Calculated properties

At the HSE06 level, a neutral Si-on-Pt antisite (3-fold site) in Sr2Pt4Si3 (space group C2, #5) (36-site supercell) shows a mean density of states in a window of roughly ±0.4 eV centred on EF of 0.403 states/eV per atom.
At the HSE06 level, Ta substituting for W in W2Rh9Ga (space group P4/mmm) (1 in 8) shows a mean density of states in a window of roughly ±0.4 eV centred on EF of 0.410 states/eV per atom.
At the r²SCAN+SOC level, a Bi-on-Cd substitution in Yb2CdS4 (space group I41/amd, #141) (1-in-4 replacement) (remark: doubtful) shows a mean density of states in a window of roughly ±0.4 eV centred on EF of 2.649 states/eV per atom.
At the r2SCAN level, Pd3Te4 (space group I41/amd, #141) shows a mean density of states in a window of roughly ±0.4 eV centred on EF of 0.532 states/eV per atom.
According to PBEsol, a Ti-on-Sn substitution in fluorite-type PtSn2 (1-in-16 replacement) has a mean density of states in a window of roughly ±0.4 eV centred on EF of 0.386 states/eV per atom.
At the PBEsol level, a neutral C interstitial defect in BaPd2P (space group I41/amd, #141) (32-site supercell) shows a mean density of states in a window of roughly ±0.4 eV centred on EF of 0.335 states/eV per atom.
At the r²SCAN+rVV10 level, MoIr2Co (space group Cmcm, #63) (remark: doubtful: a missing or small moment may come from starting with too little spin, or none) shows a mean density of states in a window of roughly ±0.4 eV centred on EF of 0.813 states/eV per atom.
At the vdW-DF2 level, a neutral Ir-on-Bi antisite in IrAgBi2O8 (space group P2/m, #10) (24-site supercell) shows a mean density of states in a window of roughly ±0.4 eV centred on EF of 0.675 states/eV per atom.